Simulation summary

According to r2SCAN+rVV10, an F atom (in a molecule with no bond to the surface; bonded to Cl) of intact adsorbed ClF3 on Si(100)-(2×1):H,OH with one of each on every dimer and all OH along the same edge of the row (coverage 0.85 per nm²) (remark: the surface is metastable, as it has a lower form; at best metastable, as a reacted form is lower) has a F-Cl bond distance of 1.66 angstrom and a vertical offset Δz from the highest non-H atom of the pre-adsorption surface of 3.2 angstrom.

According to HSE06 hybrid DFT, Zr on Al's site next to Zr on Al's site in alpha-Al2O3 (R-3c) (charge -1, spin 1/2, about Ci symmetry, nucleus: Al with 6 O at 1.74 to 2.05 Å, 3.33 Å from the atom with the most spin, mean of 2 alike) (remark: the isotropic part lacks core polarization) has a smallest-magnitude principal value of the ²⁷Al hyperfine tensor of 16.6 MHz, an intermediate-magnitude principal component of A(²⁷Al) of 16.7 MHz and an aluminum-27 A-tensor principal value with the largest magnitude of 19.9 MHz.